HSE06@PBE gives the (001) facet of α-cristobalite SiO2 (space group P41212, no. 92) (5.3 Å film) an electron affinity (EA) of 3.73 eV. Measurements on SiO2 (phase not stated) find an electron affinity of 0.9 eV.
PBE gives the neutral v_O defect (2-fold site) in NaH6Al3Se2O14 (space group R-3m, no. 166) (26-atom cell, from the pure elements) (remark: doubtful: it includes the strain energy of another functional's geometry) a formation energy E_f of 0.87 eV.
LDA predicts that K4CdP2 (space group R-3m) (remark: doubtful: it includes the strain energy of another functional's geometry) has an E_f of -0.36 eV atom⁻¹.
PBE gives the (100) facet of Ni2GaSb (space group Pmn21, no. 31) (5.5 Å film) a near-Fermi-level density of states (DOS, window half-width ≈ 0.2 eV) of 0.752 states/eV per atom.